DFT results

Within HSE06 (partly with r²SCAN force constants) + T-matrix and Boltzmann transport, a Ru-on-Si substitution in 3C-CSi (neutral defects at 1e20 cm⁻³) (remark: the same calculation in r2SCAN missed its lab check; from a small supercell, whose images affect the defect strongly) is found to have an average phonon-defect scattering rate at 2 THz due to the mass difference only of 0.55 ns⁻¹, an average phonon-defect scattering rate at 3 THz due to the mass difference only of 4.0 ns⁻¹, an average phonon-defect scattering rate at 4 THz due to the mass difference only of 24 ns⁻¹, an average phonon-defect scattering rate at 6 THz due to the mass difference only of 340 ns⁻¹, an average phonon-defect scattering rate at 8 THz due to the mass difference only of 92 ns⁻¹ and an average phonon-defect scattering rate at 12 THz due to the mass difference only of 57 ns⁻¹.

Mg on C's site in C (space group Fd-3m) (charge -2, no free-carrier scattering, 1e20 defects/cm³) was studied in HSE06 (partly with r²SCAN force constants) + T-matrix and Boltzmann transport (remark: the same calculation in r2SCAN missed its lab check on dopants that give free carriers; from a small supercell, whose images affect the defect strongly), where its average phonon-defect scattering rate at 4 THz due to the mass difference only equals 0.045 ns⁻¹, its average phonon-defect scattering rate at 6 THz due to the mass difference only equals 0.26 ns⁻¹, its average phonon-defect scattering rate at 8 THz due to the mass difference only equals 0.97 ns⁻¹, its average phonon-defect scattering rate at 12 THz due to the mass difference only equals 9.3 ns⁻¹, its average phonon-defect scattering rate at 16 THz due to the mass difference only equals 61 ns⁻¹ and its average phonon-defect scattering rate at 24 THz due to the mass difference only equals 48 ns⁻¹.